Simulation summary

| Crystal | System | Functional | Remark | Removal energy at the easiest site found, with any ligands taken from the surface [eV] |
|---|---|---|---|---|
| F/Si(100), coverage 16.9 F nm⁻², adsorbed on the clean p(2×2) buckled-dimer reconstruction | removal of one surface atom as SiF3(g), 1.18 nm² cell | RPBE//r2SCAN+rVV10 | not checked against measurements; a rebuilt layer, which a real surface needn't reach; an upper bound | 1.34 |